Calculated properties

We ran DFT-r2SCAN on an O atom (bonded to 1 Ga and 2 Zn; to 1 Ga and 3 Zn without the defect; 2.14 Å from the defect) at an O vacancy (charge +2; the missing O was bonded to 3 Zn; nearest metals Zn at 1.8 Å, Zn at 1.9 Å, Ga at 3.0 Å, Ga at 3.1 Å and Ga at 3.2 Å) in a-Ga-Zn-O (cation ratio Ga:Zn = 1:2) (remark: not checked against measurements; a learned potential made the glass; includes a lasting rearrangement of the glass; without the cell's charged background, about 0.2 eV higher per unit of positive charge; with the core hole its sign may differ) and found that its O 1s XPS binding energy shift (initial-state approximation) referenced to the mean of all O sites in the defect-free film is -0.06 eV and its initial-state oxygen 1s core-electron binding energy minus that of the same atom without the defect is 0.39 eV. We ran DFT-r2SCAN on an O atom (neighbours Zn at 1.98 Å (which has 5 O), Zn at 1.99 Å (5 O), In at 2.09 Å (6 O), In at 2.40 Å (5 O); 2.6 Å from the defect) at an O vacancy holding one H (charge -1; as H on metal; the missing O was bonded to 1 In and 2 Ga; nearest metals Ga at 1.7 Å, Ga at 1.8 Å, In at 2.4 Å, Zn at 2.8 Å and Zn at 3.2 Å) in amorphous form of InGaZnO<sub>4</sub> (remark: not checked against measurements; a learned potential made the glass; metals trap two of the electrons, and in HSE06 such forms are almost never as stable as charge +1; without the cell's charged background, about 0.2 eV higher per unit of positive charge; with the core hole its sign may differ) and found that its O 1s XPS binding energy shift (initial-state approximation) referenced to the mean of all O sites in the defect-free film is -0.37 eV and its initial-state oxygen 1s core-electron binding energy minus that of the same atom without the defect is -0.47 eV. When an O atom (bonded to 4 In; 2.81 Å from the defect) at an O vacancy (charge 0; the missing O was bonded to 3 In; nearest metals In at 1.3 Å, In at 1.7 Å, In at 3.4 Å, Zn at 3.5 Å and In at 3.5 Å) in a-In-Zn-O (cation ratio In:Zn = 2:1) is calculated with DFT-r2SCAN (remark: not checked against measurements; a learned potential made the glass; the structure isn't a minimum in HSE06; it may ionize in a larger cell; includes a lasting rearrangement of the glass; with the core hole its sign may differ), the O 1s XPS binding energy shift (initial-state approximation) referenced to the mean of all O sites in the defect-free film is -0.28 eV and the initial-state oxygen 1s core-electron binding energy minus that of the same atom without the defect is -0.22 eV. When an O atom (of a hydroxyl; neighbours In at 2.19 Å (which has 5 O), In at 2.19 Å (6 O), In at 2.25 Å (5 O); H at 0.969 Å; 0.97 Å from the defect) at interstitial H (charge +1; as a hydroxyl; nearest metals In at 2.5 Å, In at 2.6 Å, In at 2.7 Å, Ga at 2.7 Å and Zn at 3.0 Å) in amorphous multicomponent oxide with In, Ga and Zn cations in a mole ratio of 5:1:6 is calculated with DFT-r2SCAN (remark: not checked against measurements; a learned potential made the glass; without the cell's charged background, about 0.2 eV higher per unit of positive charge; with the core hole its sign may differ), the O 1s XPS binding energy shift (initial-state approximation) referenced to the mean of all O sites in the defect-free film is 1.27 eV and the initial-state oxygen 1s core-electron binding energy minus that of the same atom without the defect is 1.89 eV.